DFT results

formula	symmetry	case	method	remark	result
MgO	#225	Nb substitutional on Mg (Nb_{Mg}), q = +3, defect density 1×10²⁰ cm⁻³, without phonon-carrier scattering	r2SCAN + T-matrix and Boltzmann transport	this method missed its lab check on dopants that give free carriers	average phonon-defect scattering rate at 2 THz due to the mass difference only 1.0 ns⁻¹; average phonon-defect scattering rate at 3 THz due to the mass difference only 9.5 ns⁻¹; average phonon-defect scattering rate at 4 THz due to the mass difference only 100 ns⁻¹; average phonon-defect scattering rate at 6 THz due to the mass difference only 100 ns⁻¹; average phonon-defect scattering rate at 8 THz due to the mass difference only 31 ns⁻¹; average phonon-defect scattering rate at 12 THz due to the mass difference only 20 ns⁻¹
Σ25 (430)[001] symmetric tilt grain boundary in CsCl-type NiAl	-	-	LAK + Landauer transport	the same calculation in r2SCAN missed its lab check on pure metals' clean boundaries; may depend on the cell's size	specific resistance (resistance × area) 0.509 fΩ m²; R̄ 34.3 %; Landauer conductance divided by cross-sectional area 0.6741 ×10¹⁵ S/m²
a-InGaZnO (In:Ga:Zn = 4:1:1)	-	O atom (bonded to 3 In and 1 Ga at 1.85 to 2.35 Å), quenched structure 3, no defects	HSE06 on r2SCAN geometries	such values missed their lab check; a learned potential made the glass	¹⁷O QCC (C_Q) 3.85 MHz
reaction Mo((CH3)3CN)2(N(CH3)2)(NH)* + H* → Mo((CH3)3CN)2(NH)* + HN(CH3)2* on Mo/N-terminated β-Mo2N(001)	-	-	harmonic transition-state theory on RPBE//rev-vdW-DF2	the program warned about an electronic state; the saddle is only one stage's, and another may be higher; DFT didn't follow the whole path	base-10 logarithm of the per-site forward rate constant in s⁻¹ at 200 °C and unit coverages -4.8; base-10 logarithm of the per-site forward rate constant in s⁻¹ at 300 °C and unit coverages -1.7; base-10 logarithm of the per-site forward rate constant in s⁻¹ at 400 °C and unit coverages 0.5; 300 °C reverse rate constant per site at unit coverages, log10(k/s⁻¹) -2.7
quartz (SiO2)	#154	complex formed by a N substitutional on O and a H interstitial (N_{O}–H_{i}), charge 0, C1 symmetry, local vibrational mode: the highest of 3, mainly a stretch of N-H	r2SCAN	-	change in harmonic wavenumber upon deuteration at the defect's H site -942.4 cm-1; harmonic frequency ratio r = ω(H)/ω(D) for deuterium substitution of the defect's hydrogen 1.369; ν_harm(¹⁵N) − ν_harm(¹⁴N) for isotopic substitution of the defect N -7.4 cm-1
InMe3 adsorbed on a free sheet of graphene	-	undissociated, 0.77 molecules/nm²	r2SCAN+rVV10	-	Bader charge on the adsorbate (net, positive for electron loss) 0.00 e; adsorption-induced work function change 0.15 eV
vacuum-separated Hf0.5Zr0.5O2 (010) slab containing 8 cation planes and constructed from the non-centrosymmetric orthorhombic structure (space group Pca2_1)	-	polar axis: c, ordering: alternate Hf and Zr planes, adsorbate loading per face: 2 H2O per 27 Å²	r2SCAN+rVV10	not checked against measurements	interlayer relaxation between cation layers 1 and 2 relative to the bulk (numbered from the surface, averaged over both faces) -1.3 %; interlayer relaxation between cation layers 2 and 3 relative to the bulk (numbered from the surface, averaged over both faces) 0.0 %; interlayer relaxation between cation layers 3 and 4 relative to the bulk (numbered from the surface, averaged over both faces) -0.1 %; interlayer relaxation between cation layers 4 and 5 relative to the bulk (numbered from the surface, averaged over both faces) 0.0 %
F-terminated m-HfO2(-111) (18.3 F nm⁻²)	-	ligand transfer F* + BCl3 → Cl* + BFCl2, which hands Cl to a top Hf atom (originally bonded to 5 F and 3 O; already with 1 Cl in place of as many F), surface unit cell of 1.31 nm²	ωB97M-V//r2SCAN+rVV10	not checked against measurements; the starting surface has a lower form; the surface is metastable, as it has a lower form	reactant adsorption energy before reaction (negative means binding) -0.47 eV
Si in place of Ru at the RuAl(110) / TaN(0001) (WC-type, Ta-terminated) coincidence interface	-	area per solute 1.51 nm², supercell with 6:10 surface cells, rotation angle 24.7°, in-plane strains in TaN of 1.6% and -0.5%	PBEsol	the same calculation in r2SCAN missed its lab check; an idealized interface, with no sites tried inside the TaN; a lower, rearranged form isn't counted; the conductor would break within itself first	Rice-Wang change in cleavage work per impurity atom (negative when embrittling), impurity left on the TaN side of the cleaved interface -0.14 eV
an O vacancy with added 2 H near the interface of amorphous SiO2 on amorphous InGaZnO4	-	5.6 Å into the amorphous SiO2 from interface 1	HSE06	one site in one model	total spin magnetisation in charge state 0 0.00 μ_B
Al2O3 on Si(001) with an interfacial SiO2 layer	-	Si atom (bonded to 4 O at 1.60 to 1.66 Å; 2.4 Å into the amorphous SiO2 from the SiO2/Al2O3 interface nearest the channel's upper face) in a stack	r2SCAN ΔSCF on HSE06 geometries	atoms' shifts narrowly missed their lab check; one small model of the interface; the frozen core made Si's shifts 12% too large in test molecules; includes this model's interface dipole	Si 2p core-level shift with respect to the mean binding energy in the silicon interior 3.68 eV
perovskite CaTiO3 with 2 N for O and 1 O vacancy in 8 formula units	-	lowest arrangement found, stress-free, space group P1, pseudocubic axes a ≤ b ≤ c	PBEsol	the same calculation in PBEsol on the r2SCAN+rVV10 structure missed its lab check	electronic dielectric constant along a 6.16; optical dielectric constant along the b axis 6.42; high-frequency relative permittivity parallel to the c axis 6.18
P in place of Ni at the NiAl(110) / TaN(0001) (WC-type, Ta-terminated) coincidence interface	-	area per solute 1.51 nm², supercell with 13:20 surface cells, rotation angle 16.1°, in-plane strains in TaN of 1.5% and -0.6%	r2SCAN	this method missed its lab check; an idealized interface, with no sites tried inside the TaN; the host has moments that may be an artifact; the conductor would break within itself first	Rice-Wang change in cleavage work per impurity atom (negative when embrittling), impurity left on the NiAl side of the cleaved interface 0.08 eV; change in interfacial work of separation ΔW_sep per area, solute on the NiAl side after fracture 0.01 J/m²
the reaction SiCl2N(CH3)2* → N(CH3)2* + SiCl2* on Si-terminated IrSi(011) (axes b < a < c)	-	-	RPBE//rev-vdW-DF2	-	ETS − EIS, with the adsorbed reactant as initial state 0.48 eV
thermal ALD of TiSi2 on Si-terminated C54-TiSi2(111) from Ti(N(CH3)2)3Cp, then SiH4	-	doses: 10 Pa for 2 s then 100 Pa for 10 s, with 5 s purges	a mean-field microkinetic model on RPBE//rev-vdW-DF2 (worse than guessing on published processes)	this model missed its lab check; the model has no sink for the precursor's carbon, so any that stays limits growth; saturation is unsure, as dense layers rebuild the surface; no growth of TiSi2; that may be false, as this functional puts deposition too far uphill	net Si GPC at 100 °C 0.00 atoms/nm²; net Ti GPC at 100 °C 0.00 atoms/nm²; net Si GPC at 200 °C 0.00 atoms/nm²; net Ti GPC at 200 °C 0.00 atoms/nm²; net Si GPC at 300 °C 0.00 atoms/nm²; net Ti GPC at 300 °C 0.00 atoms/nm²
CH3C(CH)O adsorbed on Ru(0001)	-	-	optB88-vdW//rev-vdW-DF2	the same calculation in rev-vdW-DF2 missed its lab check	formation energy w.r.t. CH4(g) + H2O(g) + H2(g) 2.02 eV
the gas-phase dissociation FSO3H⁺ → SO2(OH)⁺ + F	-	parent molecule: fluorosulfonic acid	ωB97M-V//ωB97X-D3(BJ)	not checked against measurements	0 K dissociation energy 2.03 eV
wurtzite Al0.67Sc0.33N(0001) film sandwiched between Ti-terminated TiN(111) electrodes under short-circuit conditions	-	8 cation planes thick, ordered alloy with zigzag chains of the rarer cation, rock-salt TiN strained to fit the film, abrupt single-domain model, with 2/3 N added for each outermost cation at its top interface, polarized toward the top interface, at the interface that the polarization points away from	r2SCAN+rVV10	not checked against measurements; the electrode is strained by up to 5.6%	areal number density of film Sc to electrode Ti contacts 14.5 per nm²; shortest distance from a film scandium atom to an electrode titanium atom 2.69 Å; avg. contact length, film Sc to electrode Ti 3.18 Å
NH2/NH-terminated β-Si3N4(0001) (6.0 NH2/nm², 6.0 NH/nm²)	-	etch step (*N)SnF3 + HF(g) + H2O(g) → *NH + H2O(g) + SnF4(g) (HF breaking the last Sn-N back bond, with H2O as the proton's relay; once the site has reacted with 2 HF; Sn in place of the reacting Si atom; the site also has a dative bond to *NH; the site also has a dative bond to *NH2), 1.50 nm² supercell	RPBE//r2SCAN+rVV10	not checked against measurements	ΔE_ads of the co-adsorbed reactant pair (negative if favorable) -0.73 eV; net energy change from isolated reactants to isolated products -0.25 eV; ΔEr for the most favorable site identified (isolated reactants → isolated products) -0.32 eV; reaction energy ΔEr (free reactants to adsorbed products, desorption excluded) -1.39 eV; energy cost of releasing both volatile products from the surface into the gas phase 1.13 eV
InGaZnO4 (amorphous, low density, 5.24 g/cm³)	-	In atom (with a share of the trapped electrons; neighbours O at 2.06, 2.10, 2.24 and 2.60 Å; nearest metal In at 2.78 Å; 4.71 Å from the defect) at interstitial H (charge -1; as a hydroxyl; nearest metals Zn at 2.3 Å, Zn at 2.6 Å, In at 2.9 Å, In at 3.0 Å and In at 3.3 Å)	HSE06 ΔSCF on r2SCAN geometries	not checked against measurements; a learned potential made the glass; metals trap two of the electrons, and in HSE06 such forms are almost never as stable as charge +1; without the cell's charged background, about 0.2 eV higher per unit of positive charge	In 3d XPS binding energy shift vs. the mean over In atoms in the defect-free film 0.40 eV
bare (111) facet of Cu2O	-	reaction Cu* + CH3OH(g) → Cu vacancy holding 1 H + Cu(OCH3)(g) at a top Cu atom (originally bonded to 1 O), surface unit cell of 1.24 nm²	HSE06-D3(BJ)//r2SCAN+rVV10	r2SCAN+rVV10 missed its lab check on which materials etch; its electronic state is in doubt	overall reaction energy, normalized per atom removed 3.75 eV
(0001)-oriented α-Al2O3 with its surface hydroxylated to 15.3 bridging OH per nm²	-	C atom (in C9H24HfN3; bonded to 2 H, N and C; one of 3 alike) of the adsorbed product of the step O-H* + Hf(NEtMe)4 → O-Hf(NEtMe)3* + HNEtMe, coverage = 0.73/nm2	r2SCAN on r2SCAN+rVV10 geometries	the product may have lower forms	atoms-in-molecules (AIM) charge on C in the ground state 0.41 e; Bader atomic charge q(C) in the core-hole final state, hole charge counted -0.72 e; increase in the adsorbate's Bader electron population with the core hole (an overestimate of the charge transfer) 0.11; initial-state ΔBE(C 1s) range across like atoms (max − min) 0.18 eV
a-InGaZnO (In:Ga:Zn = 2:2:1)	-	O atom (neighbours In at 2.07 Å (which has 5 O), In at 2.09 Å (6 O), In at 2.12 Å (6 O)), quenched sample no. 2, free of defects, convolved with a 1 eV broadening function, energies calibrated on the observed peak of ZnO	r2SCAN with half a core hole	such values missed their lab check; a learned potential made the glass	rising-edge energy at 0.25 Mb in the O K-edge absorption spectrum 530.97 eV; E_centroid (O K-edge XAS, 528–548 eV) 538.39 eV; energy of the 1st of 3 peaks in the oxygen K-edge X-ray absorption spectrum 533.2 eV; O K-edge absorption peak energy (2nd of 3 peaks) 539.8 eV; energy of the 3rd of 3 absorption maxima at the oxygen K edge 546.1 eV
tetragonal P42/nmc Hf0.5Zr0.5O2 with Ge substituting 18.8% of the cations	-	unstressed, disorder represented by a single Hf13Zr13Ge6O64 quasirandom cell	HSE06 on r2SCAN+rVV10 geometries	not checked against measurements; the tetragonal cell is distorted, and is tetragonal only on average	theoretical energy band gap (counting any defect levels) 5.38 eV